Within r²SCAN+D3(BJ)-ATM, perovskite cadmium metastannate is found to have a ΔE_f of -1.67 eV atom⁻¹.
strontium orthogermanate (Sr2GeO4) (space group No. 14) was studied in PBEsol, where its ΔE_f equals -2.59 eV atom⁻¹.
Cu2ZnGeS2Se2 (space group Pmn21) was studied in WC, where its ΔE_f equals -0.35 eV atom⁻¹.
Within BEEF-vdW, ScAlInTe4 (space group No. 74) (remark: doubtful: it includes the strain energy of another functional's geometry) is found to have a ΔE_f of -0.57 eV atom⁻¹.